amorphous InGaZnO4 of low density (5.24 g/cm³), O atom (bonded to 3 In and 1 Ga; 3.30 Å from the defect) at an O vacancy (charge 0; the missing O was bonded to 2 Ga and 1 Zn; nearest metals Zn at 1.5 Å, Ga at 1.5 Å, Ga at 2.6 Å, In at 3.3 Å and In at 3.8 Å)
functional: LAK on r²SCAN geometries
remark: such values missed their lab check; a learned potential made the glass; includes a lasting rearrangement of the glass
C_Q(¹⁷O): 1.11 MHz